Computed values

Task: estimate the DFT-r2SCAN result for interstitial O near the interface of Al2O3 on cation-terminated In0.5Ga0.5As(001) (0.8 Å into the In0.5Ga0.5As from interface 2, the lower cation-terminated (001) face of In0.5Ga0.5As against Al2O3, bonded to 1 As + 1 In at charge 0, bonded to 1 Ga + 2 In at charge -2) (remark: one site in one model; one charge is only metastable; the same calculation in HSE06 missed its lab check).
Answer: Fermi level position above the In0.5Ga0.5As VBM where the stable charge state changes between 0 and -2 0.56 eV